compound, system, method, remark, result
Co(Me-amd)2 adsorbed on Si-terminated CoSi2(111) precovered with 8.1 Cl per nm², "1.49 nm² cell, Me-amd: N,N'-dimethylacetamidinate", RPBE//rev-vdW-DF2, "the same calculation in rev-vdW-DF2 missed its lab check on clean surfaces; the surface itself rearranges; includes a transfer of charge that depends on the cell, and is probably overstated", "adsorption energy, with more negative values meaning stronger binding -0.51 eV"
amorphous InGaO_x (In/Ga = 1/5), "O atom (bonded to 3 Ga; 2.93 Å from the defect) at interstitial H (charge -1; as H on metal; nearest metals In at 1.7 Å, Ga at 2.3 Å, Ga at 2.7 Å, Ga at 2.9 Å and Ga at 3.0 Å)", DFT-r2SCAN, such values missed their lab check; a learned potential made the glass; usually not the lowest form at this charge; includes a lasting rearrangement of the glass, ¹⁷O quadrupole coupling constant (C_Q) 5.92 MHz; quadrupole asymmetry parameter η 0.63